Computed values

Formula; Case; Functional; Remark; Segregation energy E_seg, referenced to the lowest-energy site in bulk W (negative means segregation is favorable) [eV]
C solute occupying an interstitial site at a Σ75 (3 -4 0)/(2 -11 10) asymmetric boundary in bcc W, θ = 52.2°; site ranked 2 of 135 by stability with a machine-learned interatomic potential (1 = most stable), 0.66 solute atoms/nm²; RPBE; not checked against measurements; -2.50